Simulation summary

PBEsol + Boltzmann transport gives HfAu$_{3}$ (No. 59) (cell chosen so that a < b) (remark: the same calculation in r2SCAN missed its lab check) a phonon-limited resistivity at 295 K (along a) of 19.9 μΩ cm, a phonon-limited resistivity at 295 K (along b) of 13.3 μΩ cm, a phonon-limited resistivity at 295 K (along c) of 32.8 μΩ cm and a phonon-limited resistivity at 295 K (averaged over directions) of 19.2 μΩ cm.

r2SCAN + Boltzmann transport predicts that L12 NbRu$_{3}$ (remark: this method missed its lab check) has a phonon-limited resistivity at 295 K of 12.8 μΩ cm and a phonon-limited resistivity at 373 K of 16.6 μΩ cm.

PBEsol + Boltzmann transport predicts that CaAu2 (Imma) (remark: the same calculation in r2SCAN missed its lab check) has a phonon-limited resistivity at 295 K (along a) of 8.36 μΩ cm, a phonon-limited resistivity at 295 K (along b) of 15.0 μΩ cm, a phonon-limited resistivity at 295 K (along c) of 11.1 μΩ cm and a phonon-limited resistivity at 295 K (averaged over directions) of 10.9 μΩ cm.

r2SCAN + Boltzmann transport predicts that platinum cobaltate (CoPtO$_{2}$) (No. 166) (remark: this method missed its lab check) has a phonon-limited resistivity at 295 K (along a) of 2.35 μΩ cm, a phonon-limited resistivity at 295 K (along c) of 5170 μΩ cm and a phonon-limited resistivity at 295 K (averaged over directions) of 3.52 μΩ cm.